DFT results

Formula & Symmetry & Theory & Imaginary refractive index k of the film at 193 nm & Index of refraction of the film at 193 nm & Thickness giving an optical density (OD) of 3 at a wavelength of 193 nm [nm] \\
\hline
Al3IrSc3Si2 & P-62m & r²SCAN, with independent particles & 2.39 & 1.67 & 45 \\